Computed values

LAK on r2SCAN geometries run on Ga-Zn-O in the amorphous phase (Ga:Zn at. ratio 1:5), Zn atom (bonded to 4 O; 2.64 Å from the defect) at interstitial H (charge +1; as a hydroxyl; nearest metals Zn at 2.6 Å, Zn at 2.6 Å, Zn at 2.7 Å, Zn at 3.1 Å and Ga at 3.4 Å) (remark: such values missed their lab check; a learned potential made the glass; includes a lasting rearrangement of the glass) finished: quadrupole coupling C_Q of ⁶⁷Zn = 29.7 MHz
DFT-r2SCAN run on In-Zn-O in the amorphous phase (In:Zn at. ratio 1:1), Zn atom (bonded to 4 O; 3.57 Å from the defect) at an O vacancy holding one H (charge +1; as H on metal; the missing O was bonded to 2 In and 2 Zn; nearest metals Zn at 1.9 Å, In at 2.1 Å, In at 2.2 Å, Zn at 2.3 Å and Zn at 3.0 Å) (remark: such values missed their lab check; a learned potential made the glass) finished: quadrupole coupling C_Q of ⁶⁷Zn = 21.2 MHz, field-gradient asymmetry η = 0.30